First-principles data

| crystal | system | method | distance from the P atom to its nearest neighbour, Te (charge +1) [Å] | displacement of the P atom from the lattice site (charge +1) [Å] | distance from the P atom to its nearest neighbour, Te (charge 0) [Å] | displacement of the P atom from the lattice site (charge 0) [Å] | distance from the P atom to its nearest neighbour, Te (charge -1) [Å] | displacement of the P atom from the lattice site (charge -1) [Å] |
|---|---|---|---|---|---|---|---|---|
| hexagonal MoTe2 | P_Mo | DD-RSH-CAM | 2.61 | 1.10 | 2.61 | 1.07 | 2.60 | 1.04 |